DFT results

compound  space group  case  theory  remark  mean atomic volume [Å³ per atom]
RhGa0.5In0.5  Pm-3m  configurationally random alloy  DFT-r2SCAN  The cell didn't keep the structure that is given, since it was strained by 4%, so its values are those of a distorted form  15.1
Mg0.083Ni0.917Ta2O6  P4_2/mnm  configurationally random alloy  r2SCAN+U  -  11.3